DFT results

HSE06 predicts that the (001) NaMoF$_{6}$ surface (Fm$\bar{3}$m, #225) (thickness t = 12.6 Å) has a maximum local spin moment of 0.622 μ_B.